Simulation summary

Mn3Ga2Al in Cmmm, (100) surface by r²SCAN → surface formation energy 1.48 J/m2
Co4Cr5O19 in P-1 by r²SCAN+U+rVV10 → E$_f$ -1.42 eV/atom
Ag$_2$ZnSiSe$_4$ (011) in Pc by r²SCAN+rVV10 → surface formation energy 0.36 J/m2
SrCa$_3$Zr$_4$O$_{12}$ in R3 by HSE → calculated band gap E$_g$ 5.88 eV
WMoGa2B2 in Pmmn, (001) surface by r²SCAN → work function Φ 3.97 eV
TaWTe in P4/nmm by r²SCAN+rVV10 → magnetic moment 0.00 Bohr magnetons per atom
Ga$_2$Ge$_2$AsTe in P-3m1 by r²SCAN+rVV10 → magnetic moment 0.00 Bohr magnetons per atom
BaSc$_2$O$_4$ in Cmcm by PBE0 → magnetic moment 0.00 Bohr magnetons per atom
ZnGaAsTe in P-3m1 by r²SCAN+rVV10 → E$_f$ -0.25 eV/atom
CaPtSiO$_5$ in Pbam by r²SCAN → crystal density 6.53 g cm⁻³, energy relative to the most stable decomposition products 102 meV/atom, cohesive energy E$_c$ 5.51 eV/atom
Sc$_3$CoGa$_2$ (001) in P4/mmm by r²SCAN → surface formation energy 1.57 J/m2
Na7Be8MnSiO4(AsO4)7 in C2 by r²SCAN → E$_f$ -2.15 eV/atom